Computed values

A surface Mo atom (bonded to 10 Mo, and to Al of the adsorbate; level with the adsorbate-free surface's top heavy atom; one of 3 alike) beside the adsorbed product of the step AlMe* → Al* + Me* (earlier: AlMe3 monomer dissociates at its bond to Me, then the fragment gives Me to the face) on bare Mo(110) (coverage 0.89 per nm²) was studied in RPBE ΔSCF on r2SCAN+rVV10 geometries (remark: its lab check passed, but had no case like this; the product may have lower forms), where its binding energy of the Mo 3d5/2 photoemission line (zero at the Fermi level, calibrated using one measured line) equals 227.56 eV and its binding energy offset of the molybdenum 3d5/2 photoemission peak from the substrate's own peak equals -0.34 eV.

A Mo atom (bonded to 5 Cl, and to N of the surface) of intact adsorbed MoCl5 on bare TiN(100) (coverage 0.86 per nm²) was studied in RPBE ΔSCF on r2SCAN+rVV10 geometries (remark: its lab check passed, but had no case like this; may be in another magnetic state; its calibration, in a metal, may not carry over; less sure for a transition metal in a compound), where its binding energy of the Mo 3d5/2 photoemission line (zero at the Fermi level, calibrated using one measured line) equals 228.27 eV.

A Mo atom (in F6Mo; bonded to 6 F, and to O of the surface) of reacted MoF6 (turned into F6MoO (with O from the slab, on Al)) on amorphous Al2O3 with 7.2 F per nm² (coverage 0.90 per nm²) was studied in PBEsol ΔSCF on r2SCAN+rVV10 geometries (remark: its lab check passed, but had no case like this; one small patch, and a learned potential made the glass; the surface is metastable, as it has a lower form; its calibration, in a metal, may not carry over; other products may be lower; less sure, as electrons probably drifted into a level that the hole pulls down; functionals disagree widely; less sure for a transition metal in a compound), where its Mo 3d5/2 binding energy (referenced to the vacuum level of the adsorbate-free surface, calibrated to one measured line) equals 241.08 eV.

Within r2SCAN ΔSCF on r2SCAN+rVV10 geometries, a Mo atom (in F4Mo; bonded to 4 F, and to 2 Si of the surface) of reacted MoF6 (split into F4Mo (on Si and Ti) and 2 × F (on Ti)) on clean (001)-oriented C54 TiSi2 surface (adsorbed at a surface density of 0.64 × 10¹⁴ per cm²) (remark: its lab check passed, but had no case like this; the thin slab distorts; the surface is metastable, as it has a lower form; its calibration, in a metal, may not carry over; other products may be lower; less sure for a transition metal in a compound) is found to have a binding energy of the Mo 3d5/2 photoemission line (zero at the Fermi level, calibrated using one measured line) of 229.07 eV.

A Mo atom (in F4H2MoN; bonded to 4 F and N, and to N of the surface) of the adsorbed product of the step N-MoF5* + NH3 → N-MoF4(NH2)* + HF (earlier: MoF6 binds at N-H and loses F as HF) on β-Si3N4(0001) surface with 6.0 NH2 and 6.0 NH groups per nm² (adsorbed at a surface density of 0.67 × 10¹⁴ per cm²) was studied in PBEsol ΔSCF on r2SCAN+rVV10 geometries (remark: its lab check passed, but had no case like this; its calibration, in a metal, may not carry over; the product may have lower forms; less sure, as electrons probably drifted into a level that the hole pulls down; functionals disagree widely; less sure for a transition metal in a compound), where its Mo 3d5/2 binding energy (referenced to the vacuum level of the adsorbate-free surface, calibrated to one measured line) equals 235.28 eV.

Within r2SCAN ΔSCF on r2SCAN+rVV10 geometries, a Mo atom (in F4HMoO; bonded to 4 F and O, and to 2 O of the surface) of the adsorbed product of the step O-MoF5* + H2O → O-MoF4(OH)* + HF (earlier: MoF6 binds at O-H and loses F as HF) on HfO2(-111) (monoclinic, hydroxylated, 2.3 terminal OH nm⁻² + 2.3 bridging OH nm⁻²) (adsorbed at a surface density of 0.76 × 10¹⁴ per cm²) (remark: its lab check passed, but had no case like this; its calibration, in a metal, may not carry over; the product may have lower forms; less sure, as electrons probably drifted into a level that the hole pulls down; functionals disagree widely; less sure for a transition metal in a compound) is found to have a Mo 3d5/2 binding energy (referenced to the vacuum level of the adsorbate-free surface, calibrated to one measured line) of 239.27 eV.

A Mo atom (in Cl2MoO2; bonded to 2 O and 2 Cl, and to Si of the surface) of reacted MoO2Cl2 (inserted into a surface Si-Si bond) on Si(100)-2×1 surface saturated with H–Si–Si–OH dimers, all oriented the same way within a row (adsorbed at a surface density of 0.85 × 10¹⁴ per cm²) was studied in HSE06 ΔSCF on r2SCAN+rVV10 geometries (remark: its lab check passed, but had no case like this; its calibration, in a metal, may not carry over; other products may be lower; less sure, as electrons probably drifted into a level that the hole pulls down; functionals disagree widely; less sure for a transition metal in a compound), where its Mo 3d5/2 binding energy (referenced to the vacuum level of the adsorbate-free surface, calibrated to one measured line) equals 235.79 eV.

Within HSE06 ΔSCF on r2SCAN+rVV10 geometries, a Mo atom (in F5Mo; bonded to 5 F, and to C of the surface) of reacted MoF6 (split into CH3F5Mo (with CH3 from the slab, with no bond to the surface) and F (on Si)) on amorphous SiO2 with 2.1 OSiMe3 and 2.1 OH per nm² (adsorbed at a surface density of 0.69 × 10¹⁴ per cm²) (remark: its lab check passed, but had no case like this; one small patch, and a learned potential made the glass; the surface is metastable, as it has a lower form; its calibration, in a metal, may not carry over; other products may be lower; less sure, as electrons probably drifted into a level that the hole pulls down; functionals disagree widely; less sure for a transition metal in a compound) is found to have a Mo 3d5/2 binding energy (referenced to the vacuum level of the adsorbate-free surface, calibrated to one measured line) of 240.65 eV.

A Mo atom (in Cl4Mo; bonded to 4 Cl, and to 5 Co of the surface) of reacted MoCl5 (split into Cl4Mo (on Co) and Cl (on Co)) on bare (0001)-oriented cobalt surface (adsorbed at a surface density of 1.19 × 10¹⁴ per cm²) was studied in PBEsol ΔSCF on r2SCAN+rVV10 geometries (remark: its lab check passed, but had no case like this; its calibration, in a metal, may not carry over; other products may be lower; about the mean of a spin-split line; less sure for a transition metal in a compound), where its binding energy of the Mo 3d5/2 photoemission line (zero at the Fermi level, calibrated using one measured line) equals 228.10 eV.

A Mo atom (in Cl4Mo; bonded to 4 Cl, and to 3 Rh of the surface) of the adsorbed product of the step MoCl5 → MoCl4* + Cl* on bare (111)-oriented rhodium surface (adsorbed at a surface density of 1.01 × 10¹⁴ per cm²) was studied in r2SCAN ΔSCF on r2SCAN+rVV10 geometries (remark: its lab check passed, but had no case like this; its calibration, in a metal, may not carry over; the product may have lower forms; about the mean of a spin-split line; may include a change of magnetic state; less sure for a transition metal in a compound), where its binding energy of the Mo 3d5/2 photoemission line (zero at the Fermi level, calibrated using one measured line) equals 228.42 eV.

Within r2SCAN ΔSCF on r2SCAN+rVV10 geometries, a Mo atom (in C5MoO5; bonded to 5 C, and to Si and 2 Ni of the surface) of reacted Mo(CO)6 (split into C5MoO5 (on Ni and Si) and CO (on Ni)) on bare NiSi(010), in the setting Pnma, whose b is the shortest axis (coverage 0.89 per nm²) (remark: its lab check passed, but had no case like this; the thin slab distorts; the surface is metastable, as it has a lower form; its calibration, in a metal, may not carry over; other products may be lower; less sure for a transition metal in a compound) is found to have a binding energy of the Mo 3d5/2 photoemission line (zero at the Fermi level, calibrated using one measured line) of 228.12 eV.

A Mo atom (in F5Mo; bonded to 5 F, and to Ru of the surface) of reacted MoF6 (split into F5Mo (on Al and Ru) and F (on Al and Ru)) on bare RuAl (110) substrate (adsorbed at a surface density of 1.00 × 10¹⁴ per cm²) was studied in RPBE ΔSCF on r2SCAN+rVV10 geometries (remark: its lab check passed, but had no case like this; its calibration, in a metal, may not carry over; other products may be lower; less sure for a transition metal in a compound), where its binding energy of the Mo 3d5/2 photoemission line (zero at the Fermi level, calibrated using one measured line) equals 229.91 eV.